Computed values

r2SCAN meta-GGA run on coincidence interface of NiAl(110) with Si-terminated 3C-SiC(111), matched at 10:14 surface cells, rotated by 10.9°, SiC strained by 1.4% and -0.6% (remark: an idealized interface) finished: shortest Al-C distance across the interface = 3.08 Å, shortest Al-Si distance across the interface = 2.46 Å, shortest Ni-C distance across the interface = 2.21 Å, shortest Ni-Si distance across the interface = 2.33 Å
PBE0-D3(BJ)//ωB97X-D3(BJ) run on dissociative ionization of gaseous VH by electron impact to give V + H⁺ + 2 e⁻ (remark: not checked against measurements; a ground state's spin is unsure) finished: thermochemical threshold energy at 0 K = 16.47 eV
HSE06 on r2SCAN+rVV10 geometries run on wurtzite-type ZnO with cadmium substituted on 33.3% of the cation sites, stress-free, one quasi-random Zn32Cd16O48 cell, lowest unconstrained path found for polarization reversal in 48 formula units finished: computed band gap (at the transition state) = 1.9 eV
rev-vdW-DF2 run on B substituting for one Nb atom at a depth of 3.3 Å in Si-terminated NbSi2(10-12), B relaxes off the site (remark: this method missed its lab check on pure metals; metastable, as the impurity lies lower away from the site; reference state: metastable, as the impurity lies lower away from the site) finished: segregation energy (from the like site 4.1 Å deep, negative if this site is favored) = -0.94 eV
r2SCAN-D4//ωB97X-D3(BJ) run on gas-phase dissociative ionization e⁻ + GeCl3(acac) → GeCl2(acac)⁺ + Cl + 2 e⁻, acac: acetylacetonato (remark: not checked against measurements) finished: thermochemical threshold energy at 0 K = 9.40 eV
r2SCAN+rVV10 run on polar orthorhombic (Pca21) HfO2 with Al on 6.25% of the cation sites and Nb on 6.25% of the cation sites, (001) film at 0% biaxial strain, one quasi-random Hf28Al2Nb2O64 cell finished: mean Born effective charge of Al = 3.43 e, mean Born effective charge of Hf = 5.21 e, mean Born effective charge of Nb = 6.09 e, mean Born effective charge of O = -2.57 e
transition-state theory on HSE06-D3(BJ)//r2SCAN+rVV10 run on amorphous TiO2 with 4.1×10¹⁴ OH/cm², H2O adsorbed on a full inhibitor layer of bis(dimethylamino)dimethylsilane (bound by SiMe2(NMe2)2 + H* → SiC4H12N* + C2H7N; 2.0 per nm²), 1.46 nm² cell (remark: r2SCAN+rVV10 missed its lab check on layers' densities and losses; one patch of a glass that a learned potential made) finished: Arrhenius activation energy of molecular desorption (250 °C) = 0.55 eV, log10 of the rate constant of molecular desorption in s⁻¹ (150 °C) = 10.2, log10 of the rate constant of molecular desorption in s⁻¹ (250 °C) = 11.4, log10 of the rate constant of molecular desorption in s⁻¹ (350 °C) = 12.3, log10 of the rate constant of molecular desorption in s⁻¹ (450 °C) = 12.9
transition-state theory on rev-vdW-DF2//r2SCAN+rVV10 (no better than guessing on published processes) run on bare Ru(0001) versus methylated amorphous SiO2 (a model of SiOCH), with 2.8 Si-CH3 and 1.4 OH per nm², initial uptake of tricarbonyl(1,3-cyclohexadiene)ruthenium after the inhibitor aniline (100 Pa; a full layer wherever it stays), precursor at 10 Pa (remark: this method missed its lab check on sticking probabilities; first steps on ideal surfaces, not a film's selectivity; one patch of a glass that a learned potential made; the limits are for a further step that takes 1 s or no time; the slab may have a lower form; this approach missed its lab check on selectivity; uptake on Ru(0001) is rough; uptake on SiOCH is rough) finished: lower limit of log10 of the uptake rate on Ru(0001) over that on SiOCH (150 °C) = 15.1, lower limit of log10 of the uptake rate on Ru(0001) over that on SiOCH (250 °C) = 13.5, lower limit of log10 of the uptake rate on Ru(0001) over that on SiOCH (350 °C) = 12.4, upper limit of log10 of the uptake rate on Ru(0001) over that on SiOCH (150 °C) = 17.6, upper limit of log10 of the uptake rate on Ru(0001) over that on SiOCH (250 °C) = 15.3, upper limit of log10 of the uptake rate on Ru(0001) over that on SiOCH (350 °C) = 13.7
r2SCAN ΔSCF on r2SCAN+rVV10 geometries run on adsorbate-free Ir(111), Al atom (bonded to O and 2 C, and to 2 Ir of the surface) of intact adsorbed AlMe2(OiPr), coverage 0.98 per nm² (remark: its lab check passed, but had no case like this; partly dissociated, with a bond stretched by over 18%; its calibration, in a metal, may not carry over) finished: core-level Al 2p3/2 binding energy (from the Fermi level, calibrated to one measured line) = 72.88 eV
rev-vdW-DF2//r2SCAN+rVV10 run on amorphous SiO2 with 4.1×10¹⁴ OH/cm², reaction [C4H10O2Si]H* + HfCp(NMe2)3 → [C4H10O2Si]Hf(C5H5)(NMe2)2* + HNMe2 (HfCp(NMe2)3 = (cyclopentadienyl)tris(dimethylamido)hafnium) at a full inhibitor layer of butyltrihydroxysilane (bound by Si(nBu)(OH)3 + H* → SiC4H11O2* + H2O; 2.8 per nm²), 1.45 nm² cell (remark: not checked against measurements; from a constrained structure, not a true saddle; one patch of a glass that a learned potential made; the slab has a lower form; the true top may be higher) finished: transition-state energy (relative to the separated reactants) = -0.27 eV, activation barrier (from the adsorbed state) = 0.61 eV
harmonic transition-state theory on RPBE//rev-vdW-DF2 run on the reaction CCHC* → CHC* + C* on Ru(0001) precovered with 3.9 CO per nm², 1.02 nm² cell finished: log10 of the forward rate constant in s⁻¹ (200 °C) = 4.1, log10 of the forward rate constant in s⁻¹ (300 °C) = 5.7, log10 of the forward rate constant in s⁻¹ (400 °C) = 6.9, log10 of the backward rate constant in s⁻¹ (300 °C, per site at unit coverages) = 4.2
HSE06 hybrid DFT run on N_O defect in amorphous InGaZnO4, at an O site originally bonded to Ga at 1.89 Å, Zn at 2.02 Å, In at 2.18 Å, Fermi level at the conduction band minimum, against ½N2 and ½O2 (remark: a learned potential made the glass; not checked against measurements, and a related check on crystals missed; a single hole may be bound too weakly; one site in one model) finished: formation energy (charge 0) = 4.52 eV